Simulation summary

amorphous 3:1:1 indium-gallium-zinc oxide, O atom (bonded to 1 In, 1 Ga and 1 Zn; 2.90 Å from the defect) at interstitial H (charge -1; as a hydroxyl; nearest metals Zn at 2.6 Å, In at 2.9 Å, In at 2.9 Å, Ga at 3.0 Å and In at 3.1 Å) | HSE06 on r2SCAN geometries (remark: such values missed their lab check; a learned potential made the glass; it may ionize in a larger cell; metals trap two of the electrons, and in HSE06 such forms are almost never as stable as charge +1) | quadrupole coupling C_Q of ¹⁷O: 3.24 MHz
amorphous Ga-Zn-O with Ga:Zn = 1:5, O atom (bonded to 4 Zn; 3.48 Å from the defect) at interstitial H (charge -1; as a hydroxyl; nearest metals Zn at 2.4 Å, Zn at 2.5 Å, Zn at 2.5 Å, Zn at 2.8 Å and Zn at 3.1 Å) | HSE06 on r2SCAN geometries (remark: such values missed their lab check; a learned potential made the glass; it may ionize in a larger cell; metals trap two of the electrons, and in HSE06 such forms are almost never as stable as charge +1) | quadrupole coupling C_Q of ¹⁷O: -1.95 MHz
amorphous Ga-Zn-O with Ga:Zn = 2:1, O atom (bonded to 3 Ga; 3.33 Å from the defect) at interstitial H (charge +1; as a hydroxyl; nearest metals Ga at 2.4 Å, Zn at 2.5 Å, Ga at 2.6 Å, Ga at 3.0 Å and Ga at 3.1 Å) | LAK on r2SCAN geometries (remark: such values missed their lab check; a learned potential made the glass) | quadrupole coupling C_Q of ¹⁷O: 5.76 MHz
amorphous In-Ga oxide (In:Ga = 1:2), O atom (bonded to 1 In and 2 Ga; 3.29 Å from the defect) at interstitial H (charge -1; as a hydroxyl; nearest metals Ga at 2.4 Å, In at 2.8 Å, Ga at 2.9 Å, Ga at 3.1 Å and Ga at 3.4 Å) | LAK on r2SCAN geometries (remark: such values missed their lab check; a learned potential made the glass; metals trap two of the electrons, and in HSE06 such forms are almost never as stable as charge +1) | quadrupole coupling C_Q of ¹⁷O: 4.87 MHz
amorphous Ga-Zn-O with Ga:Zn = 5:1, O atom (bonded to 3 Ga; 2.96 Å from the defect) at interstitial H (charge -1; as H on metal; nearest metals Ga at 1.5 Å, Ga at 2.7 Å, Ga at 2.8 Å, Ga at 3.2 Å and Zn at 3.4 Å) | LAK on r2SCAN geometries (remark: such values missed their lab check; a learned potential made the glass; usually not the lowest form at this charge) | quadrupole coupling C_Q of ¹⁷O: 5.99 MHz
amorphous 1:4:1 indium-gallium-zinc oxide, O atom (bonded to 3 Ga and 1 Zn; 2.84 Å from the defect) at an O vacancy holding one H (charge +1; as H on metal; the missing O was bonded to 2 Ga; nearest metals Ga at 1.8 Å, Ga at 2.4 Å, Zn at 2.7 Å, Ga at 2.9 Å and Zn at 3.0 Å) | HSE06 on r2SCAN geometries (remark: such values missed their lab check; a learned potential made the glass) | quadrupole coupling C_Q of ¹⁷O: 2.39 MHz
amorphous 2:1:3 indium-gallium-zinc oxide, O atom (bonded to 2 In, 1 Ga and 1 Zn; to 2 In, 1 Ga and 2 Zn without the defect; 3.17 Å from the defect) at interstitial H (charge -1; as a hydroxyl; nearest metals Zn at 2.5 Å, Ga at 2.7 Å, Zn at 2.7 Å, In at 2.9 Å and In at 2.9 Å) | HSE06 on r2SCAN geometries (remark: such values missed their lab check; a learned potential made the glass; it may ionize in a larger cell; metals trap two of the electrons, and in HSE06 such forms are almost never as stable as charge +1; includes a lasting rearrangement of the glass) | quadrupole coupling C_Q of ¹⁷O: -1.21 MHz
amorphous Ga-Zn oxide (Ga:Zn = 1:1), O atom (bonded to 2 Ga and 2 Zn at 1.89 to 2.07 Å), defect-free, quenched sample 3 | r2SCAN with semicore states (remark: such values missed their lab check; a learned potential made the glass) | quadrupole coupling C_Q of ¹⁷O: 2.09 MHz
amorphous 3:2:1 indium-gallium-zinc oxide, O atom (neighbours Ga at 1.81 Å (which has 4 O), Zn at 2.06 Å (5 O), In at 2.23 Å (6 O), In at 2.31 Å (6 O); 2.72 Å from the defect) at an O vacancy (charge +2; the missing O was bonded to 1 In, 2 Ga and 1 Zn; nearest metals Zn at 2.4 Å, Ga at 2.5 Å, In at 2.8 Å, Ga at 2.9 Å and Ga at 3.5 Å) | LAK on r2SCAN geometries (remark: such values missed their lab check; a learned potential made the glass) | quadrupole coupling C_Q of ¹⁷O: 2.35 MHz | field-gradient asymmetry η: 0.54
amorphous In-Ga oxide (In:Ga = 1:5), O atom (bonded to 3 Ga; 3.19 Å from the defect) at an O vacancy with two H 4.0 and 5.8 Å away (charge +2; as one H on metal and a hydroxyl; the missing O was bonded to 3 Ga; the metals nearest to the vacant site are Ga at 2.1 Å, Ga at 2.2 Å, Ga at 2.6 Å, Ga at 2.8 Å and Ga at 3.0 Å) | r²SCAN (remark: such values missed their lab check; a learned potential made the glass; includes a lasting rearrangement of the glass) | quadrupole coupling C_Q of ¹⁷O: 6.46 MHz | field-gradient asymmetry η: 0.11
amorphous In-Zn-O with In:Zn = 2:1, O atom (bonded to 4 In; 3.80 Å from the defect) at an O vacancy holding one H (charge -1; as H on metal; the missing O was bonded to 2 In and 2 Zn; nearest metals Zn at 1.8 Å, In at 1.8 Å, Zn at 2.3 Å, In at 2.3 Å and Zn at 3.3 Å) | LAK on r2SCAN geometries (remark: such values missed their lab check; a learned potential made the glass; the structure isn't a minimum in HSE06; it may ionize in a larger cell; metals trap two of the electrons, and in HSE06 such forms are almost never as stable as charge +1) | quadrupole coupling C_Q of ¹⁷O: -1.66 MHz
amorphous 5:1:6 indium-gallium-zinc oxide, O atom (bonded to 2 In and 2 Zn at 1.97 to 2.19 Å), defect-free, quenched sample 6 | r2SCAN with semicore states (remark: such values missed their lab check; a learned potential made the glass; the sign means little, as η is near 1) | quadrupole coupling C_Q of ¹⁷O: -2.50 MHz